r2SCAN+U shifted to the HSE06 gap run on AgCeFr2Br6 in Fm-3m, No. 225 finished: refractive index at long wavelengths = 1.73, electronic permittivity = 2.98, refractive index at 589 nm = 1.75, Abbe number = 45, onset of direct absorption at 1 per μm = 5.55 eV, theoretical onset above band gap = 1.00 eV
r2SCAN+U run on KGdCoO3 in Cmcm finished: effective density of valence states at 300 K = 1.2e+20 per cm³, distance to the next valence band of its spin = 0.24 eV, distance to the valence top of the other spin = 0.56 eV
r²SCAN run on SnCu3 in I4/mmm, No. 139 finished: colour CIELAB (L*) = 84, colour CIELAB (a*) = 3, colour CIELAB (b*) = 2, colour CIELAB (C*) = 4
r²SCAN run on V4Cu3CaO12 in R-3, No. 148 finished: Curie temperature = 334 K, mean field temperature = 427 K, Curie Weiss temperature = 426 K, magnon bandwidth = 533 meV
r2SCAN+rVV10 run on UHICl in R3m, No. 160 finished: electron density of states mass = 3.2 m_e, effective density of conduction states at 300 K = 1.4e+20 per cm³, distance to the next conduction band of its spin = 0.02 eV, hole mass = 29 m_e, hole density of states mass = 18 m_e, effective density of valence states at 300 K = 1.9e+21 per cm³
r²SCAN run on RuMn3Ta2 in P6_3/mmc, No. 194 finished: states at Fermi level with spin-orbit coupling = 0.74 per eV per atom, cohesive energy with spin-orbit coupling = 5.32 eV/atom
r²SCAN run on In4Hf3 in P4/mbm, No. 127 finished: formation energy = -0.12 eV/atom
r²SCAN run on Y(CH3ON)2(HCO2)3 in C2, No. 5 finished: mean Bader charge (N) = -1.33 e, mean Bader charge (H) = 0.26 e, mean Bader charge (Y) = 2.37 e, mean Bader charge (C) = 1.66 e, mean Bader charge (O) = -1.29 e